First-principles data

Formula  Space group  Case  Method  Result
In4Sn2Bi  R-3m  119Sn Mössbauer spectrum  r2SCAN meta-GGA  tin isomer shift referenced to SnO2 or CaSnO3 2.94 mm/s; quadrupole splitting ΔE_Q of Sn 0.05 mm/s; EFG tensor eigenvalue V_zz for Sn -0.60 ×10²¹ V/m²; electric field gradient asymmetry η at the tin nucleus 0.00
rhombohedral Rb3K3SnI8  R-3m  119Sn Mössbauer spectrum  r²SCAN+rVV10  tin isomer shift referenced to SnO2 or CaSnO3 4.07 mm/s; quadrupole splitting ΔE_Q of Sn -0.02 mm/s; EFG tensor eigenvalue V_zz for Sn 0.20 ×10²¹ V/m²; electric field gradient asymmetry η at the tin nucleus 0.00
hexagonal AgCm3SnS7  P63  119Sn Mössbauer spectrum  r2SCAN meta-GGA  tin isomer shift referenced to SnO2 or CaSnO3 1.37 mm/s; quadrupole splitting ΔE_Q of Sn 0.27 mm/s; EFG tensor eigenvalue V_zz for Sn -3.31 ×10²¹ V/m²; electric field gradient asymmetry η at the tin nucleus 0.00
monoclinic La2SnSe4  C2/m  119Sn Mössbauer spectrum  r²SCAN+rVV10  tin isomer shift referenced to SnO2 or CaSnO3 3.92 mm/s; quadrupole splitting ΔE_Q of Sn 0.38 mm/s; EFG tensor eigenvalue V_zz for Sn -4.63 ×10²¹ V/m²; electric field gradient asymmetry η at the tin nucleus 0.07
hexagonal Sc4ZnSnN2  P-6m2  119Sn Mössbauer spectrum  r2SCAN meta-GGA  tin isomer shift referenced to SnO2 or CaSnO3 2.13 mm/s; quadrupole splitting ΔE_Q of Sn 2.70 mm/s; EFG tensor eigenvalue V_zz for Sn -32.6 ×10²¹ V/m²; electric field gradient asymmetry η at the tin nucleus 0.00
tetragonal Sn2Sb  I4/mmm  119Sn Mössbauer spectrum  r²SCAN+rVV10  tin isomer shift referenced to SnO2 or CaSnO3 3.00 mm/s; quadrupole splitting ΔE_Q of Sn 0.03 mm/s
orthorhombic AgSnGe2Se4  Fmm2  119Sn Mössbauer spectrum  r2SCAN meta-GGA  tin isomer shift referenced to SnO2 or CaSnO3 2.92 mm/s; quadrupole splitting ΔE_Q of Sn -0.07 mm/s; EFG tensor eigenvalue V_zz for Sn 0.89 ×10²¹ V/m²; electric field gradient asymmetry η at the tin nucleus 0.34
LiSc2SnO  P4/mmm  119Sn Mössbauer spectrum  r2SCAN meta-GGA  tin isomer shift referenced to SnO2 or CaSnO3 1.66 mm/s; quadrupole splitting ΔE_Q of Sn 0.10 mm/s; EFG tensor eigenvalue V_zz for Sn -1.25 ×10²¹ V/m²; electric field gradient asymmetry η at the tin nucleus 0.00
Zn2SnSiN4  I-4  119Sn Mössbauer spectrum  r2SCAN meta-GGA  tin isomer shift referenced to SnO2 or CaSnO3 0.94 mm/s; quadrupole splitting ΔE_Q of Sn 0.35 mm/s; EFG tensor eigenvalue V_zz for Sn -4.25 ×10²¹ V/m²; electric field gradient asymmetry η at the tin nucleus 0.00
RbSnSbTe3  P21/m  119Sn Mössbauer spectrum  r²SCAN+rVV10  tin isomer shift referenced to SnO2 or CaSnO3 2.81 mm/s; quadrupole splitting ΔE_Q of Sn 0.80 mm/s; EFG tensor eigenvalue V_zz for Sn -9.66 ×10²¹ V/m²; electric field gradient asymmetry η at the tin nucleus 0.04
rhombohedral MgAl2SnO6  R3  119Sn Mössbauer spectrum  r2SCAN meta-GGA  tin isomer shift referenced to SnO2 or CaSnO3 0.20 mm/s; quadrupole splitting ΔE_Q of Sn -0.47 mm/s; EFG tensor eigenvalue V_zz for Sn 5.67 ×10²¹ V/m²; electric field gradient asymmetry η at the tin nucleus 0.00
Rb2SnAs2  Ibam  119Sn Mössbauer spectrum  r²SCAN+rVV10  tin isomer shift referenced to SnO2 or CaSnO3 1.72 mm/s; quadrupole splitting ΔE_Q of Sn 0.04 mm/s; EFG tensor eigenvalue V_zz for Sn -0.51 ×10²¹ V/m²; electric field gradient asymmetry η at the tin nucleus 0.56